Calculated properties

We ran RPBE//rev-vdW-DF2 on the reaction Zr(C2H5)Cp2Cl* → Zr(C2H4)Cp2Cl* + H* on Al-terminated D023-ZrAl3(110) (remark: this method puts whole depositions too far uphill) and found that its surface reaction energy ΔE, each adsorbate in its own cell is 0.24 eV.